DFT results

## zinc blende GaP (F$\bar{4}$3m, No. 216), vacancy–Zn complex ($\mathrm{V_{P}}$–$\mathrm{Zn_{Ga}}$), charge +1, spin 1/2, about C3v symmetry, nucleus: P with 4 Ga at 2.36 Å, 5.8 Å from the atom with the most spin, mean of 3 alike
HSE06 results
remark: this charge is never the stable one; the isotropic part lacks core polarization
eigenvalue of A(³¹P) closest to zero: 10.8 MHz
median-magnitude eigenvalue of A(³¹P): 11.0 MHz
strongest principal phosphorus-31 hyperfine coupling: 19.5 MHz